Calculated properties

Calculations on RbMnO4 (Pnma) with DFT-r2SCAN yield a m_h* along b of 4.0 m0 and a c-axis hole effective mass of 8.5 m0. With r2SCAN+rVV10, we obtain for Na2CeAs2 (#164) a m* of holes parallel to the (001) plane of 1.5 m0 and a c-axis hole effective mass of 2.0 m0. Calculations on Ba3Sc2O5S (#123) with DFT-r2SCAN yield a m* of holes parallel to the (001) plane of 1.0 m0. Calculations on C7H8MnO7 (#154) with r2SCAN+rVV10 yield a m* of holes parallel to the (001) plane of 14 m0 and a c-axis hole effective mass of 20 m0. With r2SCAN+U, we obtain for K2NiRhF6 (#139) a m* of holes parallel to the (001) plane of 8.9 m0 and a c-axis hole effective mass of 0.94 m0. Calculations on Cd2Si2As3P (#5) with DFT-r2SCAN yield a hole effective mass m_h* at 27° from the (100) normal of 0.17 m0, a m_h* along b of 0.48 m0 and a hole band mass in a direction inclined at 27° to [001] of 0.66 m0. With r2SCAN+U, we obtain for Rb2CoMnCl6 (R-3m) a m* of holes parallel to the (001) plane of 8.6 m0 and a c-axis hole effective mass of 4.0 m0. With DFT-r2SCAN, we obtain for Rb3NaTiO4 (#14) a m_h* along b of 18 m0 and a hole band mass in a direction inclined at 11° to [001] of 26 m0.